Computed values

With revTPSS, we obtain for ScPb₂TaO₆ (#123) a mean atomic volume of 13.5 Å³/atom.
Calculations on Cu2CrGeSe4 (I-42m) (+3% biaxial strain in the (001) plane) with MS-B86bl yield a DOS within ~0.2 eV of E_F of 0.207 states/eV per atom, a spin polarization near the Fermi level of 98.92 % and a largest on-site spin moment of 3.692 Bohr magnetons.
With r2SCAN, we obtain for PbCdSeTe (#115) a directionally averaged hole effective mass (harmonic mean) of 0.594 m_e.
With BEEF-vdW, we obtain for TiSnSe (#129) an E_form of -0.44 eV/atom.